First-principles data

Crystal, System, Theory, Remark, Result
trivalent Si center back-bonded to two Si atoms and one O atom near the interface of Si(001)/SiO2/HfO2, "0.6 Å into the Si from interface 1, the upper (001) face of Si against SiO2, total charge 0, reaction: Si• + HCl → Si-Cl + H", r²SCAN+rVV10, "one path at one site in one model; the released atom ends up bonded, not free; not checked against measurements", "energy of the initial state with respect to the neutral dangling bond plus free HCl 0.24 eV; apparent reaction barrier measured from the isolated neutral dangling bond and gaseous HCl 0.69 eV; reaction energy referenced to isolated reactants, with the products fully separated 0.38 eV"
near-interface Si dangling bond with three O back-bonds at SiO2/Si-strained Si0.75Ge0.25(001), "3.6 Å into the amorphous SiO2 from interface 2, total charge 0, reaction: Si• + HCl → Si-Cl + H", HISS, "one path at one site in one model; the released atom ends up bonded, not free; an end point may not be fully relaxed; not checked against measurements", "energy of the initial state with respect to the neutral dangling bond plus free HCl -0.04 eV; apparent reaction barrier measured from the isolated neutral dangling bond and gaseous HCl 0.39 eV; energy change from the isolated neutral dangling bond and gaseous HCl to the final state -1.44 eV; reaction energy referenced to isolated reactants, with the products fully separated -0.46 eV"
near-interface Si dangling bond with two C and one N back-bonds at nitrided SiO2 on 4H-SiC(11-20), "0.6 Å into the 4H-SiC from interface 1, total charge 0, reaction: Si• + HCl → Si-Cl + H", LC-ωPBE, one path at one site in one model; the start is hardly a minimum; the reactants have a lower arrangement; not checked against measurements, energy of the initial state with respect to the neutral dangling bond plus free HCl 0.99 eV
dangling bond on a Si atom with two Si-Ge bonds and one Si-O bond near the interface of a HfO2/SiO2 gate stack on Si0.75Ge0.25(001) pseudomorphically strained to Si, "0.4 Å into the Si0.75Ge0.25 from interface 4, the lower (001) face of Si0.75Ge0.25 against SiO2, total charge 0, reaction: Si• + HCl → Si-Cl + H", RPBE, "one path at one site in one model; the released atom ends up bonded, not free; not checked against measurements", "energy of the initial state with respect to the neutral dangling bond plus free HCl 0.22 eV; apparent reaction barrier measured from the isolated neutral dangling bond and gaseous HCl 0.90 eV; reaction energy referenced to isolated reactants, with the products fully separated 0.60 eV"